According to B2GP-PLYP-D3(BJ)//ωB97X-D3(BJ), the gas-phase dissociative electron attachment e⁻ + SiFClI → SiFCl⁻ + I (remark: not checked against measurements) has a minimum energy thermochemically required for the reaction at 0 K of 0.59 eV.
At the RPBE//rev-vdW-DF2 level, the reaction Ir(Me-amd)(CO)2(g) + 1/4 O2(g) → Ir(s) + CH3NC(CH3)NCH2(g) + 2 CO(g) + 1/2 H2O(g) (Me-amd: N,N'-dimethylacetamidinate) (remark: this method missed its lab check, putting depositions too far uphill) shows an electronic energy of reaction of 1.35 eV, a free energy change of the reaction at 200 °C, 1 bar of each gas of -0.35 eV, a free energy change of the reaction at 300 °C, 1 bar of each gas of -0.66 eV and a free energy change of the reaction at 400 °C, 1 bar of each gas of -0.98 eV.